Computed values

Calculations on the (001) surface of In2BiTe (Cmcm) (15.3 Å film) with HSE yield an electronic DOS in a window of about ±0.2 eV centered on the Fermi energy of 0.196 states/eV per atom.
With LDA, we obtain for a (001)-oriented surface of monoclinic FeNiSe4 (P21/c) (d_slab = 11.5 Å) an electronic DOS in a window of about ±0.2 eV centered on the Fermi energy of 0.552 states/eV per atom, a DOS spin polarization near EF of 4.62 % and a largest atomic spin magnetic moment of 0.612 μB.
With GAM, we obtain for a (100)-oriented film of Au4InSrZn (around 7 angstroms thick, outermost gold swapped out for copper) (remark: doubtful) an electronic DOS in a window of about ±0.2 eV centered on the Fermi energy of 0.356 states/eV per atom.
With GGA-PBEsol, we obtain for a (001)-oriented surface of tetragonal Ge6Ir4La (I-42m) (d_slab = 8.9 Å) an electronic DOS in a window of about ±0.2 eV centered on the Fermi energy of 0.427 states/eV per atom.